Q: What does r2SCAN give for beta-potassium tetrafluoroargentate(II)?
A: The elongation of the equilibrium shape is 1.06, the flatness of the equilibrium shape is 1.1, the share of the equilibrium shape on its main form of face is 34 %, the mean surface energy of the equilibrium shape is 0.26 J/m², the formation energy of a 5 nm particle is -2.256 eV per atom and the sphericity of the equilibrium shape is 0.868.

Q: What does r2SCAN+rVV10 give for orthorhombic CaPdIn4 in Cmcm?
A: The elongation of the equilibrium shape is 1.03, the flatness of the equilibrium shape is 1.01, the share of the equilibrium shape on its main form of face is 33 %, the mean surface energy of the equilibrium shape is 0.96 J/m², the formation energy of a 5 nm particle is -0.358 eV per atom and the sphericity of the equilibrium shape is 0.96.

Q: What does r2SCAN give for ScZr2Ni2 in C2/m?
A: The elongation of the equilibrium shape is 1.03, the flatness of the equilibrium shape is 1.187, the share of the equilibrium shape on its main form of face is 23 %, the mean surface energy of the equilibrium shape is 1.64 J/m², the formation energy of a 5 nm particle is -0.120 eV per atom and the sphericity of the equilibrium shape is 0.93.

Q: What does r2SCAN+rVV10 give for Sc4SiS2 in Cmcm?
A: The elongation of the equilibrium shape is 1.05, the flatness of the equilibrium shape is 1.059, the share of the equilibrium shape on its main form of face is 46 %, the mean surface energy of the equilibrium shape is 1.23 J/m², the formation energy of a 5 nm particle is -1.322 eV per atom and the sphericity of the equilibrium shape is 0.91.

Q: What does r2SCAN give for rhombohedral Co4Ir3 in R-3m?
A: The elongation of the equilibrium shape is 1, the flatness of the equilibrium shape is 1.08, the mean surface energy of the equilibrium shape is 2.222 J/m² and the formation energy of a 5 nm particle is 0.287 eV per atom.

Task: estimate the r2SCAN result for cubic niobium(II) oxide in Pm-3m.
Answer: elongation of the equilibrium shape 1, flatness of the equilibrium shape 1, share of the equilibrium shape on its main form of face 65 %, mean surface energy of the equilibrium shape 1.81 J/m², formation energy of a 5 nm particle -2.029 eV per atom and sphericity of the equilibrium shape 0.90

Task: estimate the r2SCAN result for ScZr2N3 in Immm.
Answer: elongation of the equilibrium shape 1.02, flatness of the equilibrium shape 1, mean surface energy of the equilibrium shape 1.574 J/m², formation energy of a 5 nm particle -1.880 eV per atom and sphericity of the equilibrium shape 0.81

Task: estimate the r2SCAN result for orthorhombic HfTi2Ge in Cmcm.
Answer: elongation of the equilibrium shape 1.01, flatness of the equilibrium shape 1, mean surface energy of the equilibrium shape 1.963 J/m², formation energy of a 5 nm particle -0.281 eV per atom and sphericity of the equilibrium shape 0.93

Q: What does r2SCAN+rVV10 give for orthorhombic BaInSb in Pnma?
A: The elongation of the equilibrium shape is 1.02, the flatness of the equilibrium shape is 1.086, the share of the equilibrium shape on its main form of face is 36 %, the mean surface energy of the equilibrium shape is 0.61 J/m², the formation energy of a 5 nm particle is -0.739 eV per atom and the sphericity of the equilibrium shape is 0.94.

Task: estimate the r2SCAN result for hexagonal ZrNiGa in P-62m.
Answer: elongation of the equilibrium shape 1, flatness of the equilibrium shape 1.11, share of the equilibrium shape on its main form of face 50 %, mean surface energy of the equilibrium shape 1.981 J/m², formation energy of a 5 nm particle -0.452 eV per atom and sphericity of the equilibrium shape 0.96

Q: What does r2SCAN+rVV10 give for tetragonal Lu5Pd2Bi in I4/mcm?
A: The elongation of the equilibrium shape is 1, the flatness of the equilibrium shape is 1.15, the share of the equilibrium shape on its main form of face is 17 %, the mean surface energy of the equilibrium shape is 1.33 J/m², the formation energy of a 5 nm particle is -0.489 eV per atom and the sphericity of the equilibrium shape is 0.97.

Q: What does r2SCAN give for monoclinic LaTh3S4 in C2/m?
A: The elongation of the equilibrium shape is 1, the flatness of the equilibrium shape is 1.011, the mean surface energy of the equilibrium shape is 0.83 J/m², the formation energy of a 5 nm particle is -1.947 eV per atom and the sphericity of the equilibrium shape is 0.81.

Task: estimate the r2SCAN result for monoclinic Ga2Si2O7 in P2_1/c (remark: with most of the surface rearranged).
Answer: elongation of the equilibrium shape 1.19, flatness of the equilibrium shape 1.29, share of the equilibrium shape on its main form of face 38 %, mean surface energy of the equilibrium shape 0.99 J/m², formation energy of a 5 nm particle -2.470 eV per atom and sphericity of the equilibrium shape 0.856

Task: estimate the r2SCAN result for cubic RuSn in P2_13 (remark: with most of the surface rearranged).
Answer: elongation of the equilibrium shape 1, flatness of the equilibrium shape 1, mean surface energy of the equilibrium shape 1.383 J/m², formation energy of a 5 nm particle 0.154 eV per atom and sphericity of the equilibrium shape 0.93

Task: estimate the r2SCAN+rVV10 result for tetragonal AgIn2SbTe2 in I-4m2.
Answer: elongation of the equilibrium shape 1, flatness of the equilibrium shape 1.57, share of the equilibrium shape on its main form of face 40 %, mean surface energy of the equilibrium shape 0.42 J/m², formation energy of a 5 nm particle -0.157 eV per atom and sphericity of the equilibrium shape 0.90

Q: What does r2SCAN give for rhombohedral In6IrO12 in R-3?
A: The elongation of the equilibrium shape is 1, the flatness of the equilibrium shape is 1.28, the share of the equilibrium shape on its main form of face is 59 %, the mean surface energy of the equilibrium shape is 0.979 J/m², the formation energy of a 5 nm particle is -1.488 eV per atom and the sphericity of the equilibrium shape is 0.87.